[DFT-PBEsol] triclinic MgZn3Cd6S2Te8 [P1]: energy of formation = -0.47 eV per atom
[SevenNet-0 (machine-learned potential)] monoclinic RuAg3Cu4 intermetallic [P2/m]: lowest optical phonon at the zone centre (negative if imaginary) = 41.12 cm⁻¹